Computed values

* K₃TiCl₂F₄ (#123): r²SCAN+U calculated smallest direct gap 2.01 eV
* U<sub>2</sub>AsP (R-3m): DFT (PBE) calculated energy band gap 0.00 eV
* Sr3V2H2O5 (I4/mmm): r2SCAN meta-GGA volume per atom 13.3 Å^3/atom
* Bi<sub>2</sub>MnSc (P-3m1): r2SCAN meta-GGA magnetocrystalline anisotropy field from self-consistent r2SCAN calculations 8.6 T, magnetic hardness parameter κ (self-consistent r2SCAN) 3.05, theoretical limit of the maximum energy product (self-consistent r2SCAN) 42 kJ/m³